First-principles data

## PbPtBr6 (lead platinum bromide) [C2/c]
r2SCAN+rVV10 results
effective mass of electrons along the crystallographic b axis: 1.1 m_0
electron effective mass along a direction 5° from the reciprocal axis c*: 1.1 m_0
me* (5° from [100]): 3.8 m_0